Simulation summary

Calculations on a-(Ta₂O₅)₀.₂₃₅(HfO₂)₀.₃₉₅(ZrO₂)₀.₃₇ with r2SCAN (remark: a learned potential made the glass) yield a static relative permittivity εr of 20.1.

With r2SCAN, we obtain for a-(Ta₂O₅)₀.₄₄₃(GeO₂)₀.₄₇₃(Al₂O₃)₀.₀₈₄ (remark: a learned potential made the glass) a static relative permittivity εr of 13.4.

With r2SCAN, we obtain for a-Al₀.₃₉Si₀.₃₁Hf₀.₂₁Zr₀.₀₉O₀.₇₂₂N₀.₇₂₂ (remark: a learned potential made the glass) a static relative permittivity εr of 12.9.

Calculations on amorphous Hf55Si34Al11 oxide with r2SCAN (remark: a learned potential made the glass) yield a static relative permittivity εr of 10.6.

Calculations on a-(HfO₂)₀.₄₈₅(Ta₂O₅)₀.₂₁₂(BaO)₀.₃₀₃ with r2SCAN (remark: a learned potential made the glass) yield a static relative permittivity εr of 16.2.

Calculations on a-(Al₂O₃)₀.₃₀₈(Ga₂O₃)₀.₂₃₁(ZnO)₀.₃₀₈(MgO)₀.₁₅₄ with r2SCAN (remark: a learned potential made the glass) yield a static relative permittivity εr of 9.20.

Calculations on a-(SnO₂)₀.₄₀₅(ZnO)₀.₃₆₈(Al₂O₃)₀.₁₄₁(Ga₂O₃)₀.₀₈₆ with r2SCAN (remark: a learned potential made the glass) yield a static relative permittivity εr of 11.6.

Calculations on a-(ZnO)₀.₇₃₄(ZrO₂)₀.₂₀₂(In₂O₃)₀.₀₆₄ with r2SCAN (remark: a learned potential made the glass) yield a static relative permittivity εr of 16.7.

Calculations on a-Ge₁₉Se₈₁ (at.%) with r2SCAN (remark: a learned potential made the glass) yield a static relative permittivity εr of 7.71.

Calculations on amorphous In68Al20Si6Sn6 oxide with r2SCAN (remark: a learned potential made the glass) yield a static relative permittivity εr of 12.7.

Calculations on a-(ZnO)₀.₅₀₇(In₂O₃)₀.₂₄₆(Ga₂O₃)₀.₁₆₂(ZrO₂)₀.₀₈₅ with r2SCAN (remark: a learned potential made the glass) yield a static relative permittivity εr of 14.9.

With r2SCAN, we obtain for a-(ZrO₂)₀.₅₉₂(Sc₂O₃)₀.₁₉₁(Ta₂O₅)₀.₁₂₅(MgO)₀.₀₉₂ (remark: a learned potential made the glass) a static relative permittivity εr of 20.2.

Calculations on a-(ZrO₂)₀.₅₇(HfO₂)₀.₂₁₈(BaO)₀.₁₇₆(Sc₂O₃)₀.₀₃₆ with r2SCAN (remark: a learned potential made the glass) yield a static relative permittivity εr of 19.4.

Calculations on amorphous Si70H30 at 1.919 g/cm³ with r2SCAN (remark: a learned potential made the glass) yield a static relative permittivity εr of 10.8.

With r2SCAN, we obtain for amorphous Al61Mg17B14Si8 oxide (remark: a learned potential made the glass) a static relative permittivity εr of 7.32.

With r2SCAN, we obtain for a-(In₂O₃)₀.₃₉₈(SiO₂)₀.₄₃₈(Ga₂O₃)₀.₁₆₄ (remark: a learned potential made the glass) a static relative permittivity εr of 10.9.

With r2SCAN, we obtain for a-As₂₁S₇₉ (at.%) (remark: a learned potential made the glass) a static relative permittivity εr of 5.96.

With r2SCAN, we obtain for a-(Ga₂O₃)₀.₈₁₈(SnO₂)₀.₀₉₁(ZnO)₀.₀₉₁ (remark: a learned potential made the glass) a static relative permittivity εr of 10.8.

Calculations on a-(Ga₂O₃)₀.₂₄₅(SiO₂)₀.₄₀₆(In₂O₃)₀.₁₅₄(SnO₂)₀.₁₉₆ with r2SCAN (remark: a learned potential made the glass) yield a static relative permittivity εr of 10.7.

Calculations on amorphous Si33Sr29B21Al17 oxide with r2SCAN (remark: a learned potential made the glass) yield a static relative permittivity εr of 7.48.

Calculations on a-In₂O₃–WO₃ (78.6 mol% In₂O₃, 21.4 mol% WO₃) with r2SCAN (remark: a learned potential made the glass) yield a static relative permittivity εr of 17.7.

With r2SCAN, we obtain for amorphous Zr90Si10 oxide (remark: a learned potential made the glass) a static relative permittivity εr of 21.5.

Calculations on a-(Nb₂O₅)₀.₃₃₃(SiO₂)₀.₆₆₇ with r2SCAN (remark: a learned potential made the glass) yield a static relative permittivity εr of 9.08.

With r2SCAN, we obtain for amorphous La64Hf16Al12Si8 oxynitride with 45% N (remark: a learned potential made the glass) a static relative permittivity εr of 21.9.

With r2SCAN, we obtain for a-(Al₂O₃)₀.₆₀₂(SiO₂)₀.₃₀₅(B₂O₃)₀.₀₉₃ (remark: a learned potential made the glass) a static relative permittivity εr of 6.82.

With r2SCAN, we obtain for a-Si₅₈B₁₅C₁₄N₁₃ (at.%, 2.537 g/cm3) (remark: a learned potential made the glass) a static relative permittivity εr of 17.0.

With r2SCAN, we obtain for amorphous Ge33Se67 (remark: a learned potential made the glass) a static relative permittivity εr of 8.45.

With r2SCAN, we obtain for a-(SiO₂)₀.₈₃(Al₂O₃)₀.₁₀₅(B₂O₃)₀.₀₆₄ (remark: a learned potential made the glass) a static relative permittivity εr of 4.47.

With r2SCAN, we obtain for a-Ge₆Sb₃₁Se₆₃ (at.%) (remark: a learned potential made the glass) a static relative permittivity εr of 18.7.

With r2SCAN, we obtain for a-(HfO₂)₀.₇₈₇(Al₂O₃)₀.₁₂₄(ZrO₂)₀.₀₉ (remark: a learned potential made the glass) a static relative permittivity εr of 16.3.

Calculations on a-(HfO₂)₀.₄₈₄(ZrO₂)₀.₄₁₈(Y₂O₃)₀.₀₉₉ with r2SCAN (remark: a learned potential made the glass) yield a static relative permittivity εr of 21.3.

With r2SCAN, we obtain for a-(SnO₂)₀.₆₈₂(Ga₂O₃)₀.₁₇₆(WO₃)₀.₁₄₁ (remark: a learned potential made the glass) a static relative permittivity εr of 13.8.